Formula & Symmetry & Case & Theory & Mean nearest-neighbour (NN) spacing [Å] & d_min(Sc–first shell) [Å] & Longest Sc bond length in the first coordination shell [Å] \\
\hline
Y2Sc4InN7 & Cm & -2.25% uniaxial strain along [100], other dimensions held & LDA & 2.205 & 2.160 & 2.295 \\